DFT results

## Ni segregated to the coincidence interface between Ru(0001) and Si-terminated 3C-SiC(111), 1 solute per 0.76 nm², 4:3 surface unit cell match, twist angle 30°, SiC strain 1.4% and 1.4%
DFT-r2SCAN results
remark: not checked against measurements; an idealized interface, with no sites tried inside the SiC
free-surface segregation energy in ruthenium, solute on the Ru fracture surface, referenced to a bulk substitutional site (negative if bound): -0.44 eV

## Pd solute at the (20-21)[1-210] symmetrical tilt grain boundary in hcp Ru, 1 solute atom per 0.72 nm²
DFT-r2SCAN results
remark: not checked against measurements; the host has moments that may be an artifact
segregation energy to the free surface, referenced to a substitutional solute in bulk Ru, most favourable site on either fracture surface (negative favours segregation): -1.13 eV